We ran HISS on KNaYScS4 (P2/m) and found that its calculated smallest valence-to-conduction band gap at the same k-point is 3.494 eV.